hydrogen loss from adsorbed CH2NCH2 (CH2NCH2* → CH2NCH* + H*) on the Mo/Si-terminated (110) slab of tetragonal MoSi2 / r2SCAN+rVV10//rev-vdW-DF2 (remark: the same calculation in rev-vdW-DF2 missed its lab check) / energy barrier for the surface reaction from the adsorbed initial state 0.64 eV
MoPt2 (space group Immm), (010) top surface, current along [100], single crystal with fully diffuse surfaces / PBEsol + a Boltzmann size-effect model (remark: not checked against measurements; its bulk resistivity comes from a calculation that missed its lab check; the lattice has imaginary phonons at 295 K in one or more functionals) / electrical resistivity at T = 295 K for a square cross-section interconnect line with 5 nm width 15.5 uOhm cm / electrical resistivity at T = 295 K for a square cross-section interconnect line with 10 nm width 11.9 uOhm cm / electrical resistivity at T = 295 K for a square cross-section interconnect line with 20 nm width 10.1 uOhm cm